Formula	Space group	Case	Method	Remark	Result
La3Mg	Pm-3m	(111) face, 5.8 Å slab	PBEsol	-	WF 3.2 eV
ordered Hf0.75Ti0.25O2	Fmm2	neutral hydrogen interstitial, 24-atom host supercell	PBE	-	total spin magnetic moment of the cell 1 Bohr magnetons; largest atomic spin magnetic moment 0.613 Bohr magnetons
In3AsP2	P4mm	(110) face, 8.5 Å slab	PBE	-	WF 4.3 eV
ordered YSc1.5Ga0.5N3	P3m1	barium dopant on an yttrium site (site 2 of 2), substituted fraction x = 1/8	PET-OMat-S+D3(BJ) (machine-learned potential)	-	substitutional energy 6.3 eV
LaScSi	I4/mmm	(100) surface, 6.5 Å film	PBE	-	surface energy γ 1.2 J/m²
Al2SeS	-	sheet	PBEsol	doubtful	ionization potential 6.1 eV
CdI2-type MgBr2	P-3m1	-	PBE+D3	-	cell volume per atom 27 Å3/atom
RuBr3	P63/mcm	neutral ruthenium self-interstitial, 24-atom supercell at +1.2% (0001) epitaxial strain	rev-vdW-DF2	doubtful	density of states N(E) averaged over approximately EF ± 0.4 eV 0.409 states/eV per atom
In2Si2O7	C2/m	-	PBE	-	ΔEf -2.3 eV atom⁻¹
In6SbAs2P3	P31m	(10-10) face, 13.0 Å slab	HSE06	-	ionization potential 5.3 eV
HfN	P63/mmc	(10-10) face, 8.1 Å slab	r2SCAN	-	density of states N(E) averaged over approximately EF ± 0.2 eV 0.319 states/eV per atom
Zn6S5Se	P3m1	gallium dopant on a zinc site (site 4 of 6), substituted fraction x = 1/18	PBE	-	substitutional energy 1.5 eV
MnCoSn2	Fm-3m	-	MACE-MPA-0 (machine-learned potential)	not the ground state; without LO-TO splitting	top zone-centre optical mode 135 cm^-1
rock-salt SnAs	-	(110) face, 12.1 Å slab	PBEsol	-	surface energy γ 0.6 J/m²
ordered Cd0.2Mg0.6Zn0.2Te	Pm	-	PET-OMat-S (machine-learned potential)	-	cell volume per atom 34 Å3/atom
TiSi	Cmmm	(010) face, 4.2 Å slab	WC	-	WF 3.6 eV